DFT results

orthorhombic UMo2 (Cmcm, No. 63)
functional: LDA
formation energy: 0.33 eV per atom

CuTa2W5 (Pm)
functional: r2SCAN+SOC
electronic density of states near the Fermi level (within about 0.2 eV): 0.543 states/eV per atom